Calculated properties

1. TiTaMnIr (F-43m): MACE-MPA-0 (machine-learned potential) bulk modulus B_0 212 GPa
2. ordered Sc0.25In0.25Al0.5N (P-4m2): PBEsol on HSE06 bands with spin–orbit coupling electron mobility averaged over all directions at 300 K 738.0 cm²/(V s), ab-plane electron mobility μ_e at T = 300 K 721.1 cm²/(V s), c-axis electron mobility at 300 K 771.7 cm²/(V s), electron mobility at 300 K averaged over directions in the strained plane 721.1 cm²/(V s), μ_e,⊥(300 K) along the strain-plane normal 771.7 cm²/(V s), 300 K hole mobility μ_p, avg. over crystal directions 32.01 cm²/(V s)
3. D019 Fe3Ga, uniaxial [0001] strain of +0.8%: r2SCAN+SOC average DOS within approximately ±0.2 eV of the Fermi level 0.535 states/eV per atom, highest spin moment of any atom 2.502 μ_B, maximum on-site orbital magnetic moment (absolute value) 0.044 μ_B; vs measured: unstrained Fe3Ga (Fm-3m): ordered moment 2.18 μB (for Fe, 298 K, site D)
4. HfZrMoN2 (R3m): DFT-LDA average DOS within approximately ±0.2 eV of the Fermi level 0.448 states/eV per atom
5. Cu3BiSe4 (P-43m): GGA-PBEsol average DOS within approximately ±0.2 eV of the Fermi level 0.614 states/eV per atom, Hill shear modulus 14.61 GPa, E_Hill 40.85 GPa, C11 80.84 GPa, C12 60.03 GPa, C44 18.34 GPa
6. Ni3In2Au (P6/mmm): HISS average DOS within approximately ±0.2 eV of the Fermi level 0.430 states/eV per atom
7. CoPtSi4 (P4/mmm), at 3 GPa: WC average DOS within approximately ±0.2 eV of the Fermi level 0.207 states/eV per atom
8. InSiTe2S (C2), at 0.5 GPa: r2SCAN+D3(BJ) cell volume per atom 27.8 Å3/atom
9. Hf2ZnGa (Fm-3m): DFT-LDA theoretical band gap 0.00 eV
10. SrAl2S4 (I422): AK13 average high-frequency dielectric constant 3.750, zero-frequency electronic refractive index (directional average) 1.936, optical birefringence (extraordinary minus ordinary) 0.112
11. ordered Ba0.5Sr0.5Si2 (C2221): PET-OMAD-S (machine-learned potential) shear sound speed (polycrystalline) 2.900 km/s, θ_D^el 333.3 K
12. ZrTa3Si3GeTe4 (Cm): rVV10 bulk modulus B_0 54 GPa
13. Zr2AgIn (Pmm2): DFT-LDA average DOS within approximately ±0.2 eV of the Fermi level 0.810 states/eV per atom, avg. Fermi velocity v_F 2.873 10⁵ m/s
14. TiTaCu2 (P-6m2): optB88-vdW (remark: doubtful) avg. Fermi velocity v_F 2.586 10⁵ m/s
15. SbScSe2Te (Cm): rVV10 directional harmonic mean hole mass ⟨1/m_h*⟩⁻¹ 0.333 m_0, Hill shear modulus 19.71 GPa, E_Hill 49.45 GPa, isotropic Poisson ratio (VRH) 0.255
16. LiSr2AgO4 (P4/mmm), uniaxial [001] strain of -1.5%: r2SCAN meta-GGA cell volume per atom 13.7 Å3/atom